Compound  Case  Functional  Bader charge of the C atom in charge state +4 [e]  Bader charge of the C atom in charge state +3 [e]  Bader charge of the C atom in charge state +2 [e]  Bader charge of the C atom in charge state +1 [e]  Bader charge of the C atom in charge state 0 [e]  Bader charge of the C atom in charge state -1 [e]
rhombohedral lanthanum aluminium oxide  carbon at an interstitial site (C_i)  DFT (r2SCAN)  2.25  1.58  0.91  0.54  -0.14  -0.67